DFT results

formula & space group & case & measured & method & remark & result \\
\hline
baddeleyite-type TaNO(001) & - & 7.6 Å thin film & - & SevenNet-l3i5 (machine-learned potential) & - & surface energy 1.36 J/m^2 \\
Fe2O3 & R-3c, No. 167 & - & ordered moment 5 μB (α, corundum, for Fe) & PBE & - & density of electronic states g(E) within roughly 0.2 eV on either side of the Fermi level 0.804 states/eV per atom; degree of spin polarisation around EF -97.15 %; max. atomic spin moment ms 0.938 μ_B \\
HfZr2N3 & Immm, No. 71 & O(N) center (site 1 of 2), doped with 16.7% oxygen & - & PBEsol & - & density of electronic states g(E) within roughly 0.4 eV on either side of the Fermi level 0.341 states/eV per atom \\
EuO & Fm-3m, No. 225 & neutral v(Eu) center, calculated in a cell of 32 atoms & - & PBEsol & doubtful & density of electronic states g(E) within roughly 0.4 eV on either side of the Fermi level 0.869 states/eV per atom; degree of spin polarisation around EF 88.59 % \\
calcite (CaCO3) & - & Al(C) center, doped with 25% aluminum & - & PBEsol & - & cell length a 5.121 angstrom; lattice parameter c 16.73 angstrom; mean dopant-site bond length (CN = 3) 1.707 angstrom; per-atom volume change ΔV/V0 3.958 % \\
GdScSi2(110) & Amm2, No. 38 & 8.4 Å thin film & - & PBE & - & WF 3.59 eV \\
CrB-type CaSi(001) & - & 5.8 Å thin film & - & r2SCAN+D3(BJ) & doubtful: it includes the strain energy of another functional's geometry & surface energy 1.12 J/m^2 \\
GaAlNAs(11-20) & P3m1, No. 156 & 7.1 Å thin film & - & optB88-vdW & - & theoretical minimum direct band gap 0.488 eV \\
L12 AlFe3 & Pm-3m & - & AlFe3 (Fm-3m): band gap 0 eV (metallic, no gap) & PBE & - & theoretical Eg 0.00 eV \\
Sr2HfRuO6 & I4/m, No. 87 & Pb(Sr) center, 1-in-6 replacement & - & PBEsol & - & cell length a 5.620 angstrom; lattice parameter c 8.058 angstrom; mean dopant-site bond length (CN = 12) 2.844 angstrom; per-atom volume change ΔV/V0 0.295 % \\
Ag2Cr3S6Te & P-62m, No. 189 & - & - & HSE06 & - & theoretical Eg 0.00 eV \\
Ca2PdCd(010) & Amm2, No. 38 & 8.3 Å thin film & - & PET-OMat-S (machine-learned potential) & - & surface energy 0.53 J/m^2 \\
CoCu3(111) & Pm-3m, No. 221 & 4.1 Å thin film & - & PBEsol & - & WF 4.94 eV \\
Ba3HfSn2O9 & P4/mmm, No. 123 & neutral H(i) center, 30-atom supercell, referenced to the pure elements & - & r2SCAN & - & E_f 2.14 eV \\
Hf2MnAs2 & Cm, No. 8 & - & - & PBEsol & - & ρ_calc 10.90 g/cm³; average distance from each atom to its closest neighbor 2.553 angstrom; cell length a 13.02 angstrom; b-axis length 3.640 angstrom; lattice parameter c 9.540 angstrom; cell angle beta (conventional cell) 130.8 ° \\
WMo2S3Se3 & Cm, No. 8 & neutral Cu(i) center, 27-atom supercell, referenced to the pure elements & - & PBE+D3(BJ) & - & E_f 1.70 eV \\
Sn3PbS4 & Pm-3m, No. 221 & - & - & PBE & - & formation energy per atom -0.42 eV/atom \\
TaW & Cmmm & (010) surface, 13.9 Å film & - & r2SCAN & - & density of electronic states g(E) within roughly 0.2 eV on either side of the Fermi level 0.824 states/eV per atom \\
PtPdSi2(010) & Pmc21, No. 26 & 6.1 Å thin film & - & LDA & - & WF 5.04 eV \\
SiC & P3m1, No. 156 & N(C) center (site 4 of 5), 1-in-20 replacement & undoped SiC (6H, P63mc): band gap 3.0 eV (298 K) & revPBE & - & theoretical widest band gap in the vicinity of the Fermi level 1.345 eV; theoretical ε(lowest unoccupied) − ε(highest occupied) 0.000 eV \\
Al2Ga2PAs2Sb & P2, No. 3 & - & - & PBE & - & average electron effective mass 0.07 m_e \\
LaYO3(11-20) & P3m1, No. 156 & 7.6 Å thin film & - & PBE & - & theoretical Eg 2.82 eV \\
In2GaAl2P5(010) & Cm, No. 8 & 6.0 Å thin film & - & PBEsol & - & average distance from each atom to its closest neighbor 2.376 angstrom; vertical distance between the film's topmost and bottommost nuclei 4.585 angstrom; minimum atomic pair distance r_min 2.310 angstrom \\
wurtzite BP & P63mc & neutral P vacancy, 36-atom cell & - & rVV10 & - & net μ_spin per cell 1.011 μ_B; max. atomic spin moment ms 0.144 μ_B \\